| Formula | Space group | Method | Superconducting critical temperature T$_{c}$ (isotropic Migdal–Eliashberg, r2SCAN) [K] | experiment |
|---|---|---|---|---|
| tetragonal Ir$_{2}$BeB$_{2}$ | I4/mmm, No. 139 | isotropic Eliashberg theory in r²SCAN | 0.0 | - |
| cubic PdGaGe | F-43m, No. 216 | isotropic Eliashberg theory in r²SCAN | 2.9 | - |
| trigonal Tc$_{2}$RuC | P-3m1, No. 164 | isotropic Eliashberg theory in r²SCAN | 2.1 | - |
| Ti2Nb8Cu | I4/mmm | isotropic Eliashberg theory in r²SCAN | 12.4 | - |
| cubic Sc$_{2}$RuIr | Fm-3m, No. 225 | isotropic Eliashberg theory in r²SCAN | 0.0 | - |
| C15 LuRh$_{2}$ | - | isotropic Eliashberg theory in r²SCAN | 0.0 | superconducting temperature 1.27 K (C15) |
| tetragonal K$_{2}$AcNb$_{2}$O$_{7}$ | I4/mmm, No. 139 | isotropic Eliashberg theory in r²SCAN | 0.0 | - |
| hexagonal YbAuBi | P6$_{3}$mc, No. 186 | isotropic Eliashberg theory in r²SCAN | 0.0 | - |
| orthorhombic Sr$_{2}$Rh$_{3}$Ir$_{2}$B$_{4}$ | Fmmm, No. 69 | isotropic Eliashberg theory in r²SCAN | 10.6 | - |
| orthorhombic YC$_{4}$ | Cmcm, No. 63 | isotropic Eliashberg theory in r²SCAN | 0.0 | - |
| potarite (PdHg) | P4/mmm, No. 123 | isotropic Eliashberg theory in r²SCAN | 0.0 | - |
| ScBe2P2 | P-3m1 | isotropic Eliashberg theory in r²SCAN | 0.0 | - |
| orthorhombic TiGeSi | Cmcm, No. 63 | isotropic Eliashberg theory in r²SCAN | 0.0 | - |
| tetragonal CePt$_{5}$Si | P4/mmm, No. 123 | isotropic Eliashberg theory in r²SCAN | 0.0 | - |
| hexagonal Ti$_{5}$Ge$_{3}$ | P6$_{3}$/mcm, No. 193 | isotropic Eliashberg theory in r²SCAN | 0.0 | - |
| tetragonal Rb$_{2}$Nb$_{4}$O$_{5}$F$_{2}$ | I4/mmm, No. 139 | isotropic Eliashberg theory in r²SCAN | 0.0 | - |
| hexagonal LiTc$_{3}$Pd$_{2}$ | P-6m2, No. 187 | isotropic Eliashberg theory in r²SCAN | 15.4 | - |
| tetragonal TiSiTe | P4/nmm, No. 129 | isotropic Eliashberg theory in r²SCAN | 0.0 | - |
| tetragonal TiNb$_{4}$Cu | P4/nmm, No. 129 | isotropic Eliashberg theory in r²SCAN | 12.3 | - |
| tetragonal PtZnGe | P4$_{2}$/mmc, No. 131 | isotropic Eliashberg theory in r²SCAN | 3.2 | - |
| tetragonal Pt$_{5}$HgSi | P4/mmm, No. 123 | isotropic Eliashberg theory in r²SCAN | 0.5 | - |
| orthorhombic Li$_{2}$PdH$_{3}$ | Immm, No. 71 | isotropic Eliashberg theory in r²SCAN | 15.0 | - |
| tetragonal BaNb$_{4}$O$_{5}$F | P4/mmm, No. 123 | isotropic Eliashberg theory in r²SCAN | 0.0 | - |